Calculated properties

compound & case & theory & remark & result \\
\hline
perovskite BaTiO3:Ca (3 Ca_Ba per 8 f.u.) & zero-stress SQS, single configuration, sp. gr. Pmm2, pseudocubic c ≥ b ≥ a & LDA & not checked against measurements; the perovskite cell's tilts and polarity may come from its cation order; the cell is polar, so this may be a frozen ferroelectric's response; includes local shifts around the defects & polarization P from ionic displacements and formal charges 30.7 μC/cm² \\
Ir(CH3C(CH2)CH3)(CO)3 adsorbed on a (110)-oriented IrAl substrate with a mixed Al/Ir terminating layer & - & rev-vdW-DF2 & this method missed its lab check & reaction energy to form it from solid iridium and gaseous CH4, H2O and H2 6.36 eV \\